Calculated properties

compound & case & functional & remark & result \\
\hline
hydroxylated (110) face of rutile SnO2 with 4.7 terminal OH and 4.7 bridging OH per nm² & reaction O-H* + GaCl3 → O-GaCl2* + HCl (first ligand exchange), 1.29 nm² cell & RPBE//r²SCAN+rVV10 & r2SCAN+rVV10 missed its lab check on barriers; a lower path may exist; other bonds change too; sensitive to the slab's thickness & activation barrier (from the adsorbed state) 1.04 eV; overall barrier (largest rise from any state to a later one, desorption included) 1.04 eV \\
hydroxyl-covered (0001) face of alpha-Al2O3 bearing 15.3 bridged OH groups per square nanometre & C atom (in a molecule with no bond to the surface; bonded to 3 H and C; one of 2 alike) of intact adsorbed acetylacetone (enol), coverage 0.73 per nm² & r²SCAN ΔSCF on r²SCAN+rVV10 geometries & not checked against measurements & core-level C 1s binding-energy shift (relative to C bonded to 3 H and C in gaseous Hacac, a mean over 2 such atoms) -1.24 eV; initial-state part of the C 1s shift (relative to C bonded to 3 H and C in gaseous Hacac, a mean over 2 such atoms) -0.34 eV; final-state (screening) part of the C 1s shift (relative to C bonded to 3 H and C in gaseous Hacac, a mean over 2 such atoms) -0.90 eV \\
Ni(CH2CHCH2)2* → Ni(CH2CHCH2)(CH2CHCH)* + H* on I-precovered, Si-terminated NiSi2(111) (5.2 I/nm²) & 1.15 nm² cell & harmonic transition-state theory on RPBE//rev-vdW-DF2 & may be too fast, as any rise to the separated fragments isn't counted; the reactant is unbound in this method, so this means little & log10 of the forward rate constant in s⁻¹ (200 °C) 4.8; log10 of the forward rate constant in s⁻¹ (300 °C) 6.2; log10 of the forward rate constant in s⁻¹ (400 °C) 7.3 \\
aqueous cleavage of the Si-O bond of Si-OH at a corner of the cube Si8O12, whose other corners bear H (a cluster model of SiO2) by HF2⁻ & 3 further explicit waters, etchant at 1 mol/L, associative path & r²SCAN-D4/SMD//B3LYP-D4 & this method missed its lab check & Gibbs energy barrier at 25 °C (largest rise from the reactants or any minimum reached first) 51.9 kJ/mol; log10 of the Eyring rate per bond in s⁻¹ (25 °C, 1 mol/L of etchant) 3.7 \\